{"compound": "FeOCl·H2O", "space_group": "P21", "method": "r2SCAN+rVV10", "E_f [eV atom⁻¹]": -1.21}
{"compound": "Hf5Si3C", "space_group": "P63/mcm, hexagonal", "method": "DFT-r2SCAN", "E_f [eV atom⁻¹]": -0.88}